Calculations on SnCeK$_{2}$Se$_{4}$ [#10] with r2SCAN+rVV10 yield a net moment of 0.00 μB per atom.
Calculations on Mn3Fe(PO4)4 [Pm] with r2SCAN+U yield an energy above hull of 14 meV/atom and a density of 3.62 g/cm³.
Calculations on Ga$_{3}$In$_{4}$ZnSr$_{2}$ [#115] with r2SCAN yield a states at the Fermi level of 0.26 per eV per atom.
Calculations on scheelite-type neodymium arsenate with r2SCAN yield an electron mass (in the ab plane) of 0.65 m_e and an electron mass (along c) of 1.0 m_e.